Calculated properties

With r2SCAN meta-GGA, we obtain for the (110) surface plane of CInLa3 (space group Pm-3m) (half a plane of La termination above LaInC) a surface relaxation Δz of the outer La atoms (relative to the slab center, outward positive) of -0.47 Å.
Calculations on the (112) surface plane of AlGePd5 (space group P4/mmm) (2 Pd termination above PdAlGe) with r2SCAN meta-GGA yield a surface relaxation Δz of the outer Pd atoms (relative to the slab center, outward positive) of -0.08 Å.
Calculations on the (100) surface plane of Al45V7 (space group C2/m) (half a plane of V termination above Al) with r2SCAN meta-GGA yield a surface relaxation Δz of the outer V atoms (relative to the slab center, outward positive) of -0.07 Å.
Calculations on the (100) surface of IrSb2 (space group P21/c) (ending in Sb over Ir) with r2SCAN meta-GGA yield a surface relaxation Δz of the outer Sb atoms (relative to the slab center, outward positive) of -0.14 Å.